{"formula": "C4Cl4S3", "sg": "P-1", "case": "at 2 GPa", "xc": "LDA", "electron band mass [m₀]": 0.97}
{"formula": "Zn3Mg3S4Se2", "sg": "No. 156", "case": "uniaxial strain ∥ [1-100]: +1%", "xc": "r2SCAN", "electron band mass [m₀]": 0.21}
{"formula": "C14H6Br2O2", "sg": "P-1", "xc": "rVV10", "electron band mass [m₀]": 3.85}
{"formula": "dolomite (MgCaC2O6)", "xc": "r2SCAN+D3(BJ)", "electron band mass [m₀]": 1.71}
{"formula": "La2SiO5 (lanthanum oxyorthosilicate)", "sg": "No. 15", "case": "(001) in-plane biaxial strain of +3%, no out-of-plane cell relaxation", "xc": "PBEsol", "electron band mass [m₀]": 0.68}
{"formula": "Zn2CdMgO4", "sg": "No. 160", "case": "(11-20) in-plane biaxial strain of +3%, no out-of-plane cell relaxation", "xc": "r2SCAN", "electron band mass [m₀]": 0.20}
{"formula": "Zn4Cd2S3Se3", "sg": "No. 156", "xc": "EV93", "electron band mass [m₀]": 0.18}
{"formula": "C20H20S2", "sg": "No. 2", "case": "at 2 GPa", "xc": "r2SCAN", "remark": "doubtful", "electron band mass [m₀]": 2.28}